First-principles data

isotropic Eliashberg theory in PBEsol, with spin-orbit coupling gives Pd3Ru3Ta2 in Pmmm an isotropic Eliashberg T_c with SOC of 0.0 K.